First-principles data

formula, case, method, remark, result
"m-ZrO2 (010) slab in vacuum (P21/c, 6 cation layers)", with 2 HCl taken up on each face per 27 Å² cell, r²SCAN+rVV10, not checked against measurements, mean bond length of Cl bound to 1 cation (at the surface) 2.48 Å; mean Bader charge of Cl bound to 1 cation (at the surface) -0.66 e; mean bond length of Cl bound to 2 cations (at the surface) 2.62 Å; mean Bader charge of Cl bound to 2 cations (at the surface) -0.66 e; mean bond length of O bound to 3 cations (at the surface) 2.12 Å; mean Bader charge of O bound to 3 cations (at the surface) -1.30 e
a free-standing (111) film of 5 cation layers cut from polar orthorhombic (Pca21) Hf0.5Zr0.5O2, "polar axis c, Hf and Zr in alternate planes, with 1 HCl taken up on each face per 45 Å² cell", r²SCAN+rVV10, not checked against measurements, mean bond length of Cl bound to 1 cation (at the polarization's negative face) 2.47 Å; mean Bader charge of Cl bound to 1 cation (at the polarization's negative face) -0.67 e; mean bond length of O bound to 2 cations (at the polarization's negative face) 1.99 Å; mean Bader charge of O bound to 2 cations (at the polarization's negative face) -1.25 e; mean bond length of O bound to 3 cations (at the polarization's negative face) 2.13 Å; mean Bader charge of O bound to 3 cations (at the polarization's negative face) -1.32 e